DFT results

HSE gives SnCO3 [Pnma] a calculated smallest valence-to-conduction band separation at the same k-point of 5.13 eV, a calculated band gap including spin-orbit coupling of 4.76 eV and a calculated minimum direct band gap with spin-orbit coupling of 5.08 eV.
r2SCAN+rVV10 predicts that BiAc₂N [P4/nmm, no. 129] has an occupation n_6d per Ac atom of 1.6, an Ac 6d-band center vs. VBM (occupied states) of -2.35 eV, an occupation n_5f per Ac atom of 0.4, an Ac 5f-band center vs. VBM (occupied states) of -2.37 eV, an occupation n_6s per Bi atom of 1.6 and a Bi 6s-band center vs. VBM (occupied states) of -9.92 eV.
r²SCAN predicts that HfSc₃Ag₃S₈ [C2/m, no. 12] has an elastic constant C44 of 4.4 GPa, an elastic constant C55 of 12.8 GPa, an elastic constant C66 of 42.9 GPa, an elastic constant C15 of -21.6 GPa, an elastic constant C25 of -7.4 GPa and an elastic constant C35 of -31.1 GPa.
r²SCAN gives Mo₂Sc₅C₇ [Cmmm, no. 65] an average imaginary part of the interband relative permittivity (800–2500 nm) of 18.
r2SCAN+rVV10 predicts that BiAs [R3m, no. 160] has a 6s-projected local density of states at the Fermi level per eV per bismuth atom of 0.005, a 6p-projected local density of states at the Fermi level per eV per bismuth atom of 0.010, a 4s-projected local density of states at the Fermi level per eV per arsenic atom of 0.003 and a 4p-projected local density of states at the Fermi level per eV per arsenic atom of 0.026.
r²SCAN gives Ag₃ScLa₂ [P4/mmm, no. 123] a 5d-projected local density of states at the Fermi level per eV per lanthanum atom of 1.48, a 4f-projected local density of states at the Fermi level per eV per lanthanum atom of 0.13, a 3d-projected local density of states at the Fermi level per eV per scandium atom of 1.02 and a 4d-projected local density of states at the Fermi level per eV per silver atom of 0.077.
r2SCAN+rVV10 predicts that Bi₂Ba₃Se₆ [C2/m, no. 12] has a m_h* (∥ b) of 2.4 m_0, an a-axis hole mass m_h,a of 2.4 m_0 and a hole effective mass perpendicular to the ab plane of 18 m_0.
r²SCAN predicts that Sr₂SbO₂Se₂ [C2/m, no. 12] has a DOS(E_F) (with SOC) of 0.28 per eV per atom.
r2SCAN+rVV10 predicts that LiAgSnBr4 [Imma] has an average electron effective mass of 0.55 m_0.
r2SCAN+rVV10 predicts that Ga₂InAg₃Se₆ [I-4, no. 82] has an average electron effective mass of 0.10 m_0.
r2SCAN+rVV10 predicts that La₅As₄Te [C2/m, no. 12] has a mean La Bader volume of 23.3 Å³, a mean As Bader volume of 36.1 Å³ and a mean Te Bader volume of 41.1 Å³.
r²SCAN predicts that La8CoRuIr2 [P2/m] has a minimum La–Co interatomic distance of 2.76 angstrom, a minimum La–Ru interatomic distance of 2.82 angstrom and a minimum La–Ir interatomic distance of 2.85 angstrom.
r²SCAN gives Sc6BiAs2S3 [C2/m] a reflectance (λ = 450 nm) of 37 %, a reflectance (λ = 550 nm) of 33 %, a reflectance (λ = 633 nm) of 33 % and a reflectance (λ = 650 nm) of 33 %.
r²SCAN predicts that ScHf2Zr [Imm2] has a formation energy from the elements of 0.00 eV per atom.
r2SCAN+U gives CoNiTeO₆ [P4₂nm, no. 102] an occupation n_3d per Ni atom of 8.1, a Ni 3d-band center vs. VBM (occupied states) of -2.79 eV, an occupation n_3d per Co atom of 6.9, a Co 3d-band center vs. VBM (occupied states) of -3.91 eV, an occupation n_5s per Te atom of 0.7 and a Te 5s-band center vs. VBM (occupied states) of -10.38 eV.
r2SCAN+rVV10 gives ScAgLa₂Se₅ [Cmc2₁, no. 36] an E_above_hull of 44 meV per atom, a cohesive energy of 5.11 eV per atom and a mass density of 6.18 g/cm^3.
r²SCAN predicts that NaInAsO₄F [C2/c, no. 15] has a density of states effective mass for electrons of 0.42 m_0, an effective density of states in the conduction band at 300 K of 6.8e+18 per cm³, a spacing of the two lowest CBs of 2.49 eV, a hole effective mass m_h* of 4.5 m_0, an effective hole mass for density of states calculations of 5.7 m_0 and an effective valence band density of states (300 K) of 3.4e+20 per cm³.
r²SCAN gives NiCo₂La₂ [C2/m, no. 12] an occupation n_5d per La atom of 2.5, a mean energy of the filled lanthanum 5d states measured from the Fermi level of -2.17 eV, an occupation n_4f per La atom of 0.2, a mean energy of the filled lanthanum 4f states measured from the Fermi level of -1.58 eV, an occupation n_3d per Co atom of 7.8 and a mean energy of the filled cobalt 3d states measured from the Fermi level of -2.16 eV.
r²SCAN gives Ag₂GeS₃ [P2₁/c, no. 14] a mean Ag Bader volume of 20.6 Å³, a mean Ge Bader volume of 13.2 Å³ and a mean S Bader volume of 26.3 Å³.
r²SCAN gives Mg₄BaGe₂Si [P4/mmm, no. 123] (remark: metallic, and in good metals electrons carry most of the heat) a bulk-to-shear modulus ratio of 1.17, a longitudinal sound velocity of 5.58 km/s, a transverse sound velocity of 3.53 km/s, a mean sound velocity v_m of 3.88 km/s, a Debye characteristic temperature of 404 K and a κ_min of 0.86 W/(m·K).
r²SCAN predicts that AlSrB₃O₆F₂ [P2₁/c, no. 14] has an elastic constant C11 of 78.5 GPa, an elastic constant C12 of 63.5 GPa, an elastic constant C13 of 41.1 GPa, an elastic constant C22 of 151 GPa, an elastic constant C23 of 45.1 GPa and an elastic constant C33 of 104 GPa.
r²SCAN predicts that Np₂K₂O₇ [Imma, no. 74] has a net magnetization of 0.00 μB per atom.
r²SCAN gives InZnZr [C2/m, no. 12] a L* of 73, a colour parameter a* of 0.00, a yellowness (b*) of 2 and a CIELAB chroma C* of 2.
r2SCAN+rVV10 gives Ni₂NbTeSe₂ [P2₁/m, no. 11] a real permittivity ε′ at 633 nm of 8.8 and an Im(ε) at 633 nm of 12.
r2SCAN+rVV10 gives Ba4PAt3 [Cmmm] an Im ε_inter at ħω = 3 eV of 2.7 and an Im ε_inter at ħω = 5 eV of 4.3.
HSE gives Sn₇Mg₁₂Ba₂ [P-3, no. 147] a calculated smallest valence-to-conduction band separation at the same k-point of 0.57 eV and a calculated band gap including spin-orbit coupling of 0.00 eV.
r2SCAN+rVV10 shifted to the HSE06 gap predicts that C₁₂H₁₆O₃ [P-1, no. 2] has a long-wavelength limit of the optical refractive index n_∞ of 1.73, an ion-clamped dielectric constant of 2.98, a n(589 nm) of 1.78, a Δn (long-wavelength limit) of 0.363, a Δn at 589 nm of 0.450 and an Abbe no. of 16.
r²SCAN gives Ir₂LaP₂ [P4/nmm, no. 129] a 5d-projected local density of states at the Fermi level per eV per lanthanum atom of 0.45, a 4f-projected local density of states at the Fermi level per eV per lanthanum atom of 0.096, a 5d-projected local density of states at the Fermi level per eV per iridium atom of 0.31 and a 3p-projected local density of states at the Fermi level per eV per phosphorus atom of 0.22.
r²SCAN gives Sn₂MgY [I-42m, no. 121] a real permittivity ε′ at 633 nm of 4.0 and an Im(ε) at 633 nm of 32.
r²SCAN gives Hf2V2GeSi [P4mm] a magnitude of the Ge quadrupole coupling constant of 0.758 MHz, a highest Ge NQR frequency of 0.126 MHz, a zz component of the Si electric-field-gradient tensor in its principal axis system of -0.58 ×10²¹ V/m² and a Si quadrupolar asymmetry parameter η_Q of 0.00.
HSE gives PdAg₃Cl₈ [R-3m, no. 166] a calculated bandgap of 0.00 eV.
r²SCAN gives Ta2NbO7F [Cmmm] a ⟨q_Bader⟩(Ta) of 3.10 e, a ⟨q_Bader⟩(Nb) of 2.97 e, a ⟨q_Bader⟩(O) of -1.20 e and a ⟨q_Bader⟩(F) of -0.76 e.